Computed values

When an O atom (bonded to 1 In, 1 Ga and 1 Zn; 3.07 Å from the defect) at an O vacancy holding one H (charge -1; as H on metal; the missing O was bonded to 1 In and 3 Zn; nearest metals In at 1.4 Å, Zn at 2.2 Å, Zn at 2.4 Å, Zn at 3.0 Å and In at 3.2 Å) in a-InGaZnO₄ is calculated with LAK on r2SCAN geometries (remark: such values missed their lab check; a learned potential made the glass; metals trap two of the electrons, and in HSE06 such forms are almost never as stable as charge +1; includes a lasting rearrangement of the glass), the quadrupole coupling C_Q of ¹⁷O is 5.69 MHz.